CdSe$_2$Sn$_3$Te$_2$ (space group R3m, no. 160) was studied in r2SCAN, where its density ρ equals 6.365 g/cm^3, its mean NN distance equals 3.002 Å, its lattice parameter along the a axis equals 4.341 Å, its unit-cell edge length c equals 42.28 Å and its mean distance between the tin site and the 6 closest atoms equals 3.094 Å.
Within TASK, O$_4$Rb$_3$Re (space group Imm2, no. 44) is found to have a calculated direct band gap of 2.559 eV.
IrRhTa$_6$ (space group Pm-3, no. 200) (at the lattice parameters of Mo$_6$IrRh) was studied in HISS+SOC, where its calculated band gap E$_g$ equals 0.00 eV.
Within PBEsol, ditantalum silicide (Ta$_2$Si) (space group I4/mcm, no. 140) (uniaxial strain ε = +2.4% along [110]) is found to have a N(E) within ~0.2 eV of E$_F$ of 0.554 states/eV per atom, a strain energy per atom of 8.463 meV atom⁻¹ and a uniaxial stress (+ tensile, − compressive) of 7.167 GPa.
Within Stillinger-Weber (force field), Hg$_3$STe$_2$ (space group Imm2, no. 44) is found to have an average volume per atom of 30.5 Å³/atom.
Within AM05, RuSiTi (space group Pnma, no. 62) (uniaxial strain ε = +1% along [010]) is found to have a calculated band gap E$_g$ of 0.00 eV.
TaNb3AsP3 (space group Cm) was studied in r2SCAN, where its lattice parameter along the a axis equals 11.99 Å, its length of lattice vector b equals 3.354 Å, its unit-cell edge length c equals 6.752 Å, its density ρ equals 7.998 g/cm^3, its mean NN distance equals 2.544 Å and its β (conventional cell) equals 106.3 °.
Within HSE06, Cd3Hg2ZnTe6 (space group Cm) (+1.5% biaxial strain in the (001) plane) is found to have a calculated band gap E$_g$ of 0.84 eV.
Zr2TaNbGe2 (space group Immm) (+2.4% biaxial strain in the (001) plane) was studied in PET-OMAD-S (machine-learned potential), where its average volume per atom equals 18.8 Å³/atom.
Within r2SCAN, Cd$_4$HgSe$_2$Te$_3$ (space group R3m, no. 160) is found to have an average volume per atom of 32.7 Å³/atom.
CoFe$_5$Ni$_3$Pt (space group P4mm, no. 99) (ε$_{biax}$ = +0.8% in the (001) plane) was studied in PBEsol, where its total magnetic moment per atom equals 1.70 Bohr magnetons per atom.
Within r2SCAN, tristrontium dibismuthide (Sr$_3$Bi$_2$) (space group R-3c, no. 167) is found to have a heat of formation of -1.04 eV/atom.